Simulation summary

An O atom (bonded to 1 In and 2 Ga; 2.96 Å from the defect) at interstitial H (charge -1; as a hydroxyl; nearest metals Zn at 2.5 Å, Ga at 2.7 Å, In at 2.9 Å, Ga at 3.3 Å and Ga at 3.6 Å) in low-density amorphous structure of InGaZnO₄ at 5.24 grams per cubic centimetre was studied in DFT (r2SCAN) (remark: not checked against measurements; a learned potential made the glass; metals trap two of the electrons, and in HSE06 such forms are almost never as stable as charge +1; includes a lasting rearrangement of the glass; without the cell's charged background, about 0.2 eV higher per unit of positive charge; with the core hole its sign may differ), where its initial-state contribution to the O 1s binding energy shift from the average over O atoms in the defect-free film equals 0.35 eV and its O 1s binding energy shift without final-state effects, relative to the same atom in the absence of the defect equals -0.13 eV.
Within transition-state theory on ωB97M-V//r²SCAN+rVV10, the reaction O-H* + Ta(NMe2)5 → O-Ta(NMe2)4* + HNMe2 (Ta(NMe2)5 = pentakis(dimethylamido)tantalum) at a full inhibitor layer of bis(dimethylamino)dimethylsilane (bound by SiMe2(NMe2)2 + H* → SiC4H12N* + C2H7N; 2.1 per nm²) on amorphous SiO₂ with 4.1 OH/nm² (1.45 nm² slab cell, gas phase at 10 Pa) (remark: not checked against measurements; an unconfirmed saddle; one patch of a glass that a learned potential made; the slab has a lower form; with estimated vibrations) is found to have a lg(r_net / s⁻¹) per site, competing pathways excluded, T = 150 °C of -8.8, a lg(r_net / s⁻¹) per site, competing pathways excluded, T = 250 °C of -8.3 and a lg(r_net / s⁻¹) per site, competing pathways excluded, T = 350 °C of -7.9.
a t-HfO₂ (101) slab in vacuum (P42/nmc, 5 cation layers) (reference cell for hkl: 3.6 × 3.6 × 5.2 Å, adsorbate loading per face: 4 HF per 45 Å²) was studied in r²SCAN+rVV10 (remark: not checked against measurements; it may have no barrier to the lower form; sensitive to the arrangement of H; only metastable), where its mean cation–anion bond length in cation layer 1 (numbered from the higher-vacuum-level side) equals 2.087 Å, its mean cation–anion bond length in cation layer 2 (numbered from the higher-vacuum-level side) equals 2.125 Å, its mean cation–anion bond length in cation layer 3 (numbered from the higher-vacuum-level side) equals 2.137 Å, its mean cation–anion bond length in cation layer 4 (numbered from the higher-vacuum-level side) equals 2.122 Å and its mean cation–anion bond length in cation layer 5 (numbered from the higher-vacuum-level side) equals 2.087 Å.
Within r²SCAN on HSE06 geometries, the N_Si–Au_Si center in diamond cubic silicon [Fd-3m] (charge -1, spin 1/2, about Cs symmetry, nucleus: Au with 3 Si at 2.36 to 2.38 Å, part of the defect and with the most spin) is found to have a Voronoi atomic spin population ρ of 0.196 electrons.